Crystal & Space group & experimental value & Theory & Remark & Result \\
\hline
Al₃GaNi₂O₈ & C222₁ & - & r²SCAN & - & largest atom-resolved magnetic moment 1.63 μ_B; magnetization 0.00 T; energy change from FM to the most stable non-FM ordering -5 meV per magnetic atom \\
Ti₈Si & Pca2₁ & - & r²SCAN & - & largest atom-resolved magnetic moment 0.48 μ_B; magnetization 0.00 T; abs(P(EF)) 0.00 %; energy change from FM to the most stable non-FM ordering -5 meV per magnetic atom \\
FeMn₂S₃ & P4/nmm & - & GGA-PBEsol & - & largest atom-resolved magnetic moment 3.42 μ_B; magnetization 0.00 T; abs(P(EF)) 0.00 %; energy change from FM to the most stable non-FM ordering -83 meV per magnetic atom \\
Ni₂Zn₂O₅ & C2/m & - & r²SCAN+U & - & largest atom-resolved magnetic moment 1.68 μ_B; magnetization 0.00 T; energy change from FM to the most stable non-FM ordering -31 meV per magnetic atom \\
NiN₂O₂F₄ & C2/m & - & r²SCAN+rVV10 & the magnetic order is undecided & largest atom-resolved magnetic moment 1.69 μ_B; magnetization 0.23 T; energy change from FM to the most stable non-FM ordering 0.0 meV per magnetic atom \\
Cu₂TiO₆Se & C2/m & - & r²SCAN+rVV10 & - & largest atom-resolved magnetic moment 0.68 μ_B; magnetization 0.00 T; energy change from FM to the most stable non-FM ordering -2 meV per magnetic atom \\
Nd4Cu5O11 & C2/m & - & r²SCAN+U & 4f moments left out & largest atom-resolved magnetic moment 0.62 μ_B; magnetization 0.00 T \\
Cr₄B & Cmcm & - & r²SCAN & - & largest atom-resolved magnetic moment 2.36 μ_B; magnetization 0.00 T; abs(P(EF)) 0.00 %; energy change from FM to the most stable non-FM ordering -169 meV per magnetic atom \\
Mn2CoNi2 & C2/m & - & r²SCAN & - & largest atom-resolved magnetic moment 3.47 μ_B; magnetization 0.00 T; abs(P(EF)) 0.00 %; energy change from FM to the most stable non-FM ordering -46 meV per magnetic atom \\
Sr₃Co₂O₅(OH)₂·2H₂O & C2 & - & r²SCAN+U+rVV10 & - & largest atom-resolved magnetic moment 2.79 μ_B; magnetization 0.00 T \\
α-Fe₂O₃ & - & ordered moment 5 μB (α, corundum, for Fe, approximate, neutron diffraction), saturation magnetisation 0.00276 T (hematite (α), weak moment from spin canting) & HSE & - & largest atom-resolved magnetic moment 3.93 μ_B; magnetization 0.00 T; energy change from FM to the most stable non-FM ordering -245.4 meV per magnetic atom \\
Ru₂Cu₂O₅ & P1 & - & r²SCAN & - & largest atom-resolved magnetic moment 0.99 μ_B; magnetization 0.02 T; abs(P(EF)) 1 % \\
Ta₂EuS₆ & P2₁/c & - & r²SCAN & the magnetic order is undecided & largest atom-resolved magnetic moment 6.70 μ_B; magnetization 0.00 T; abs(P(EF)) 0.00 %; energy change from FM to the most stable non-FM ordering -2 meV per magnetic atom \\
FePd2Al3 & P4/mmm & - & r²SCAN & - & largest atom-resolved magnetic moment 1.56 μ_B; magnetization 0.00 T; abs(P(EF)) 0.00 %; energy change from FM to the most stable non-FM ordering -204 meV per magnetic atom \\
IrMn₂₂B₆ & Fm3̄m & - & r²SCAN & - & largest atom-resolved magnetic moment 3.63 μ_B; magnetization 0.26 T; abs(P(EF)) 57 % \\
Cu₂GeO₅ & R3̄m & - & r²SCAN & - & largest atom-resolved magnetic moment 0.87 μ_B; magnetization 0.00 T; energy change from FM to the most stable non-FM ordering -158 meV per magnetic atom \\
MnLi₃C & P4/nmm & - & r²SCAN & - & largest atom-resolved magnetic moment 1.95 μ_B; magnetization 0.37 T; abs(P(EF)) 42 %; energy change from FM to the most stable non-FM ordering 6 meV per magnetic atom \\
Mn₅Nb₂Ti₃ & P3̄m1 & - & r²SCAN & - & largest atom-resolved magnetic moment 2.25 μ_B; magnetization 0.48 T; abs(P(EF)) 17 % \\
La2W2O7 & I41/a & - & r²SCAN+U & - & largest atom-resolved magnetic moment 0.99 μ_B; magnetization 0.31 T; energy change from FM to the most stable non-FM ordering 14 meV per magnetic atom \\
Fe₂CN & P4̄2m & - & r²SCAN & - & largest atom-resolved magnetic moment 2.62 μ_B; magnetization 0.00 T; abs(P(EF)) 0.00 %; energy change from FM to the most stable non-FM ordering -117 meV per magnetic atom \\
Mn4Ir2Ga2C & P4/mmm & - & r²SCAN & - & largest atom-resolved magnetic moment 3.26 μ_B; magnetization 0.00 T; abs(P(EF)) 0.00 %; energy change from FM to the most stable non-FM ordering -23.5 meV per magnetic atom \\
NbMoO2 & Pmn21 & - & r²SCAN & the magnetic order is undecided & largest atom-resolved magnetic moment 0.44 μ_B; magnetization 0.17 T; abs(P(EF)) 22 %; energy change from FM to the most stable non-FM ordering -1 meV per magnetic atom \\
HfNi3B2 & P6/mmm & - & r²SCAN & - & largest atom-resolved magnetic moment 0.24 μ_B; magnetization 0.21 T; abs(P(EF)) 19 %; energy change from FM to the most stable non-FM ordering 10 meV per magnetic atom \\
Re₄Al₆La₆Sr₆Ba₃O₃₅ & Immm & - & HSE & the magnetic order is undecided & largest atom-resolved magnetic moment 1.32 μ_B; magnetization 0.00 T; energy change from FM to the most stable non-FM ordering -189 meV per magnetic atom \\